First-principles data

At the DFT-PBEsol level, LaBiAl2O6 (space group I4mm, No. 107) (remark: doubtful: the cell and its end members may not have kept one structure) shows an alloy formation enthalpy from the P4mm parent compounds BiAlO3 and LaAlO3 of 5.464 meV atom⁻¹.

According to PET-OMat-S (machine-learned potential), Ta8In (space group I4/mmm) has a C44 of 85.46 GPa, a Poisson's ratio from the Hill-averaged bulk and shear moduli of 0.349, an isotropic aggregate VP of 3.972 km/s, a polycrystalline transverse sound velocity of 1.912 km/s and a Debye temperature from elastic constants of 241.1 K.

At the MACE-MPA-0 (machine-learned potential) level, Rh2Al3 (space group P-3m1) shows a lowest optical phonon frequency at Γ (imaginary shown as negative) of 160.8 1/cm.

At the rigid-ion Morse (force field) level, NiO (space group R-3m) (-2% uniaxial strain along [1-100]) shows a highest Γ-point phonon frequency of the simulation cell of 730.6 1/cm, a strain energy per atom of 3.432 meV atom⁻¹ and a tension-positive uniaxial stress of -5.979 GPa.

At the HISS level, PtRh3 (space group P4/mmm, No. 123) (in the unit cell of PtAu3) shows a density of states within about 0.2 eV of the Fermi energy of 1.070 states/eV per atom and a mean Fermi velocity ⟨vF⟩ of 4.743 10⁵ m/s.

At the DFT-r2SCAN level, Ga4PAsSb2 (space group Amm2, No. 38) shows a conduction-band effective mass of 0.05 mₑ.

According to optPBE-vdW, TaIrSi2 (space group Pmc21) has a volume per atom of 15.0 Å³/atom.

According to DFT-r2SCAN, Zr2RuPd (space group Fm-3m, No. 225) (remark: without LO-TO splitting) has a highest-frequency Γ mode without LO–TO splitting of 193 1/cm.

At the DFT-PBEsol level, PbCd2Te3 (space group Pmn2_1, No. 31) (remark: without LO-TO splitting) shows a highest-frequency Γ mode without LO–TO splitting of 157 1/cm.

According to DFT (LDA), InSiS3 (space group P-31m, No. 162) (ε_biax = -0.5% in the (0001) plane) (remark: without LO-TO splitting) has a highest-frequency Γ mode without LO–TO splitting of 574 1/cm.

According to PET-MAD-S 1.6 (machine-learned potential), RbCdF2Cl (space group P4mm, No. 99) has a volume per atom of 22.4 Å³/atom.

At the rev-vdW-DF2 level, TiMoZn4 (space group P4/mmm, No. 123) shows a density of states within about 0.2 eV of the Fermi energy of 0.500 states/eV per atom.

At the rVV10 level, AgZnCl3 (space group Cmc21) (remark: doubtful) shows a hole conductivity effective mass (directional harmonic mean) of 2.655 mₑ.

At the DFT-HSE06 level, InAlPSb (space group P222_1, No. 17) (in the unit cell of InAlAsSb) shows a lowest optical phonon frequency at Γ (imaginary shown as negative) of 58.19 1/cm.

At the PET-OMAD-S (machine-learned potential) level, AuInSn (space group F-43m, No. 216) shows a ΔEf of -0.20 eV/atom.

According to DFT-PBEsol, Cd2Zn2Se3Te (space group Pm) (+2.25% shear strain between [001] and [010]) has a strain energy per atom of 0.776 meV atom⁻¹ and a shearing stress (τ) of 0.416 GPa.

According to DFT-PBEsol, TaIr2Ni (space group P4/mmm, No. 123) has a ΔEf of -0.54 eV/atom.

At the PET-OMAD-S (machine-learned potential) level, MgGa2GeN4 (space group I-42m, No. 121) shows a ΔEf of -0.64 eV/atom.

According to PET-OMAD-S (machine-learned potential), K2S (space group Fm-3m) (+2% uniaxial strain along [111]) has a directionally averaged lattice thermal conductivity κL at 300 K of 3.116 W m⁻¹ K⁻¹, an in-plane (⊥ c) lattice thermal conductivity at 300 K of 3.192 W m⁻¹ K⁻¹, a κph ∥ c at 300 K of 2.965 W m⁻¹ K⁻¹ and an isotropic average of the lattice thermal conductivity tensor at 300 K in the absence of isotopic disorder of 3.136 W m⁻¹ K⁻¹.

According to DFT-PBEsol, TaWMo4 (space group Cmmm, No. 65) (ε_biax = -3% in the (010) plane) (remark: without LO-TO splitting) has a highest-frequency Γ mode without LO–TO splitting of 297 1/cm.

According to DFT-r2SCAN, rhombohedral LaAlO3 (space group R-3c) has a static dielectric constant κ of 26.9. Experimentally, LaAlO3 (R-3c) has a static permittivity of 23 (perovskite).

At the DFT-r2SCAN level, MgHg6Se5Te2 (space group R3m, No. 160) shows a lowest optical phonon frequency at Γ (imaginary shown as negative) of 13.52 1/cm.

According to DFT-PBEsol, Sc3Pd (space group Immm, No. 71) has a density of states within about 0.4 eV of the Fermi energy of 1.048 states/eV per atom and a highest Γ-point phonon frequency of the simulation cell of 241.4 1/cm.

According to DFT-HSE06, Mg2EuAs2 (space group P-3m1) (-1.5% biaxial strain in the (0001) plane) has a lowest optical phonon frequency at Γ (imaginary shown as negative) of 96.35 1/cm.

According to SCAN+rVV10, In2Al2NSb3 (space group P3m1) has a density of states within about 0.2 eV of the Fermi energy of 0.137 states/eV per atom.

According to DFT (LDA), Mo2RhCu (space group Pmmm, No. 47) has a ΔEf of 0.00 eV/atom.

At the MACE-MPA-0 (machine-learned potential) level, In2Sn (space group P6_3/mmc, No. 194) shows a lowest optical phonon frequency at Γ (imaginary shown as negative) of 12.61 1/cm.

According to DFT-PBEsol, NaKSeO4 (space group I-4, No. 82) has a volume per atom of 20.6 Å³/atom.

At the MS2 level, K2Cs2SSe (space group P4mm, No. 99) shows a 50th-percentile optical transition energy of 5.670 eV.

At the rVV10 level, SnPb2O4 (space group P1) (+1.5% biaxial strain in the (001) plane) shows a strain energy per atom of 2.114 meV atom⁻¹ and an average in-plane stress (tensile positive) of 1.228 GPa.

At the DFT-PBEsol level, NbRuAl (space group Cmcm, No. 63) (in the unit cell of ZrRuAl) shows a λe-ph of 1.126 and a mean free path le of conduction electrons at 300 K of 2.797 nm.

According to DFT-PBEsol, Al2S2Se (space group Imm2) has a bulk modulus B of 33 GPa.